Formula & Case & Functional & Remark & Result \\
\hline
surface dissociation step SiF$_{2}$* + * → SiF* + F* on Ni/Si-terminated NiSi(111) & - & harmonic transition-state theory on optB88-vdW//rev-vdW-DF2 & the same calculation in rev-vdW-DF2 missed its lab check on barriers; the surface itself rearranges; no saddle, as the path falls straight to the products & log10 of the forward rate constant in s⁻¹ (200 °C) 7.3; log10 of the forward rate constant in s⁻¹ (300 °C) 8.2; log10 of the forward rate constant in s⁻¹ (400 °C) 8.8; log10 of the backward rate constant in s⁻¹ (300 °C, per site at unit coverages) 3.6; log10 of the reaction probability per collision from the gas (300 °C) 0.0 \\
tetragonal (P42/nmc) HfO2 with Ta on 12.5% of the cation sites and compensating vacancies on 3.12% of the cation sites & stress-free, one quasi-random Hf27Ta4O64 cell & hybrid DFT (HSE06) & not checked against measurements; the tetragonal cell is distorted, and is tetragonal only on average & mean optical permittivity 4.48 \\